Computed values

Compound, Space group, Case, Functional, Result
monoclinic ordered Na0.75Li0.25NbO3, No. 5, -1.5% biaxial strain parallel to (001), DFT-r2SCAN, maximum distance from O to its first-shell neighbors 2.282 Å; (001) out-of-plane strain 0.487 %
Sn2GeSiO8, Pm, -0.75% biaxial strain in the (001) plane, DFT-PBEsol, maximum distance from O to its first-shell neighbors 2.275 Å; (001) out-of-plane strain 0.878 %
triclinic SnCdSiGeO7, No. 1, -1.2% uniaxial deformation along [010], DFT-r2SCAN, maximum distance from O to its first-shell neighbors 1.764 Å; avg. transverse strain εT 0.444 %
Sc2TaNbO8, P2, -1.5% uniaxial strain along [001], DFT-r2SCAN, maximum distance from O to its first-shell neighbors 2.208 Å; avg. transverse strain εT 0.462 %
monoclinic Bi2O3, -, -3% biaxial strain parallel to (010), DFT-r2SCAN, maximum distance from O to its first-shell neighbors 2.613 Å; (010) out-of-plane strain 3.678 %
orthorhombic Cr2MgO4, No. 36, +0.5% uniaxial deformation along [001], DFT-PBE, maximum distance from O to its first-shell neighbors 2.271 Å; avg. transverse strain εT -0.116 %
orthorhombic Na2SiO3, No. 36, -, DFT-PBEsol, maximum distance from O to its first-shell neighbors 1.693 Å
α-NaOH, No. 63, -, DFT-PBE, maximum distance from O to its first-shell neighbors 0.973 Å